DFT results

[hybrid DFT (HSE06)] α-TeO2 in P41212, S on O's site, with the pure elements as reservoirs (remark: not checked against measurements): defect formation energy at mid-gap = 2.66 eV, lowest-formation-energy charge state at midgap = 0.00 e, formation energy at the VBM for charge state +4 = -2.98 eV, formation energy at the VBM for charge state 0 = 2.66 eV, formation energy at the VBM for charge state -2 = 9.20 eV
[r2SCAN with HSE06 band edges] B-Ta2O5 in C2/c, Li on Ta's site, with the pure elements as reservoirs (remark: not checked against measurements): defect formation energy at mid-gap = 8.27 eV, lowest-formation-energy charge state at midgap = -4 e
[hybrid DFT (HSE06)] anatase TiO2, Ni interstitial (Ni_i), with the pure elements as reservoirs (remark: a lower state may be missing; a hybrid suits this metal reservoir poorly; not checked against measurements): defect formation energy at mid-gap = -2.11 eV, lowest-formation-energy charge state at midgap = 2 e, formation energy at the VBM for charge state +4 = -8.15 eV, formation energy at the VBM for charge state +3 = -7.38 eV, formation energy at the VBM for charge state +2 = -5.79 eV, formation energy at the VBM for charge state +1 = -2.52 eV
[rev-vdW-DF2 with HSE06 band edges] Aurivillius-phase SrBi2Ta2O9 in #36, Sb replacing Sr (Sb_Sr), with the pure elements as reservoirs (remark: not checked against measurements): defect formation energy at mid-gap = 4.54 eV, lowest-formation-energy charge state at midgap = 1 e
[hybrid DFT (HSE06)] WO3 in #14, Cl interstitial (Cl_i), with the pure elements as reservoirs (remark: a lower state may be missing; not checked against measurements): defect formation energy at mid-gap = 2.07 eV, lowest-formation-energy charge state at midgap = 1 e, formation energy at the VBM for charge state +3 = -2.47 eV, formation energy at the VBM for charge state +1 = 0.52 eV, formation energy at the VBM for charge state -1 = 5.54 eV
[hybrid DFT (HSE06)] YAl3N4 in #8, B replacing Al (B_Al), an ordered alloy, on the 2a site with 4 N neighbours at a mean 1.92 Å, with the pure elements as reservoirs (remark: not checked against measurements): defect formation energy at mid-gap = 1.85 eV, lowest-formation-energy charge state at midgap = 0.00 e, formation energy at the VBM for charge state 0 = 1.85 eV, formation energy at the VBM for charge state -1 = 5.58 eV
[hybrid DFT (HSE06)] h-BN in P63/mmc, P on B's site, with the pure elements as reservoirs (remark: not checked against measurements): defect formation energy at mid-gap = 3.81 eV, lowest-formation-energy charge state at midgap = 0.00 e, formation energy at the VBM for charge state +2 = 0.88 eV, formation energy at the VBM for charge state +1 = 2.21 eV, formation energy at the VBM for charge state 0 = 3.81 eV
[hybrid DFT (HSE06)] α-Si3N4, Au replacing Si (Au_Si), on the 6c site with 4 N neighbours at a mean 1.74 Å, with the pure elements as reservoirs (remark: not checked against measurements): defect formation energy at mid-gap = 8.92 eV, lowest-formation-energy charge state at midgap = -2 e, formation energy at the VBM for charge state +3 = 9.30 eV, formation energy at the VBM for charge state +1 = 10.01 eV, formation energy at the VBM for charge state 0 = 10.59 eV, formation energy at the VBM for charge state -1 = 12.31 eV
[hybrid DFT (HSE06)] tetragonal BaTiO3 in P4mm, interstitial B, with the pure elements as reservoirs (remark: the perfect host is probably unstable at 0 K; a lower state may be missing; not checked against measurements): defect formation energy at mid-gap = -2.53 eV, lowest-formation-energy charge state at midgap = 3 e, formation energy at the VBM for charge state +3 = -7.58 eV
[rev-vdW-DF2 with HSE06 band edges] wurtzite BeO in P63mc, interstitial B, with the pure elements as reservoirs (remark: a lower state may be missing; not checked against measurements): defect formation energy at mid-gap = 8.22 eV, lowest-formation-energy charge state at midgap = 1 e
[r2SCAN+rVV10 with HSE06 band edges] zinc-blende InSb in F-43m, interstitial Mo, with the pure elements as reservoirs (remark: an unsure finite-size correction; a lower state may be missing; not checked against measurements): defect formation energy at mid-gap = 3.18 eV, lowest-formation-energy charge state at midgap = 1 e
[rev-vdW-DF2 with HSE06 band edges] monoclinic HfO2, S replacing O (S_O), on the 4e site with 3 Hf + 1 O neighbours at a mean 2.19 Å, with the pure elements as reservoirs (remark: not checked against measurements): defect formation energy at mid-gap = 5.02 eV, lowest-formation-energy charge state at midgap = 0.00 e
[r2SCAN+rVV10 with HSE06 band edges] InAs, H interstitial (H_i), with the pure elements as reservoirs (remark: not checked against measurements): defect formation energy at mid-gap = 0.71 eV, lowest-formation-energy charge state at midgap = 1 e
[rev-vdW-DF2 with HSE06 band edges] ordered Sc0.125Al0.875N in #8, P replacing N (P_N), an ordered alloy, on the 2a site with 4 Al neighbours at a mean 1.94 Å, with the pure elements as reservoirs (remark: not checked against measurements): defect formation energy at mid-gap = 3.26 eV, lowest-formation-energy charge state at midgap = 0.00 e
[r2SCAN with HSE06 band edges] monoclinic ZrO2, Li interstitial (Li_i), with the pure elements as reservoirs (remark: a lower state may be missing; not checked against measurements): defect formation energy at mid-gap = -1.26 eV, lowest-formation-energy charge state at midgap = 1 e
[hybrid DFT (HSE06)] InP, Ga replacing In (Ga_In), with the pure elements as reservoirs (remark: not checked against measurements): defect formation energy at mid-gap = -0.25 eV, lowest-formation-energy charge state at midgap = 0.00 e, formation energy at the VBM for charge state 0 = -0.25 eV
[hybrid DFT (HSE06)] GeSi3 in P-4m2, interstitial Pd, an ordered alloy, with the pure elements as reservoirs (remark: a lower state may be missing; a hybrid suits this metal reservoir poorly; not checked against measurements): defect formation energy at mid-gap = 0.49 eV, lowest-formation-energy charge state at midgap = 0.00 e, formation energy at the VBM for charge state 0 = 0.49 eV
[hybrid DFT (HSE06)] MgO, S replacing O (S_O), with the pure elements as reservoirs (remark: not checked against measurements): defect formation energy at mid-gap = 5.24 eV, lowest-formation-energy charge state at midgap = 0.00 e, formation energy at the VBM for charge state +3 = 4.60 eV, formation energy at the VBM for charge state +1 = 4.61 eV, formation energy at the VBM for charge state 0 = 5.24 eV
[hybrid DFT (HSE06)] CaF2 in Fm-3m, As on F's site, with the pure elements as reservoirs (remark: not checked against measurements): defect formation energy at mid-gap = 9.69 eV, lowest-formation-energy charge state at midgap = 2 e, formation energy at the VBM for charge state +4 = -7.13 eV, formation energy at the VBM for charge state +3 = -3.58 eV, formation energy at the VBM for charge state +2 = 0.25 eV, formation energy at the VBM for charge state +1 = 5.47 eV
[r2SCAN with HSE06 band edges] Y3Al5O12 garnet, Ta replacing Al (Ta_Al), on the 16a site with 6 O neighbours at a mean 1.92 Å, with the pure elements as reservoirs (remark: not checked against measurements): defect formation energy at mid-gap = 0.32 eV, lowest-formation-energy charge state at midgap = 2 e
[hybrid DFT (HSE06)] antimonselite (Sb2Se3), C replacing Sb (C_Sb), on the 4c site with 5 Se neighbours at a mean 2.84 Å, with the pure elements as reservoirs (remark: not checked against measurements): defect formation energy at mid-gap = 3.61 eV, lowest-formation-energy charge state at midgap = 1 e, formation energy at the VBM for charge state +1 = 2.88 eV, formation energy at the VBM for charge state 0 = 3.87 eV, formation energy at the VBM for charge state -1 = 5.16 eV
[r2SCAN+rVV10 with HSE06 band edges] 2H-WS2, Co interstitial (Co_i), with the pure elements as reservoirs (remark: a lower state may be missing; not checked against measurements): defect formation energy at mid-gap = 1.54 eV, lowest-formation-energy charge state at midgap = 0.00 e
[hybrid DFT (HSE06)] HfZrO4 in P21, H on O's site, an ordered alloy, on the 2a site with 2 Zr + 1 Hf + 1 O neighbours at a mean 2.21 Å, with the pure elements as reservoirs (remark: not checked against measurements): defect formation energy at mid-gap = 3.78 eV, lowest-formation-energy charge state at midgap = 1 e, formation energy at the VBM for charge state +1 = 0.90 eV, formation energy at the VBM for charge state -1 = 10.85 eV
[rev-vdW-DF2 with HSE06 band edges] diamond cubic Si in Fd-3m, Ca on Si's site, with the pure elements as reservoirs (remark: not converged with the cell's size; not checked against measurements): defect formation energy at mid-gap = 2.67 eV, lowest-formation-energy charge state at midgap = 0.00 e